DFT results

Si (silicon) [Fd-3m, No. 227], substitutional Ru on the Si site at the interstitial-type Frank partial dislocation, Burgers vector 1/3⟨111⟩, line along ⟨110⟩, fault plane (111), core structure: 5/7 ring, with every atom fourfold, one defect per 15.4 Å of line
functional: r2SCAN
dNN(Ru), bulk, q = 0: 2.31 angstrom
Löwdin partial charge of Ru in the bulk for the 0 charge state: 0.07 e
ΔV_rel (bulk, q = 0): -2.9 Å³

an extra Ru atom in amorphous La2Hf2O7, charge +4, mean over cells' lowest sites
functional: r2SCAN
remark: this method missed its lab check; a learned potential made the glass
dNN of Ru: 1.83 angstrom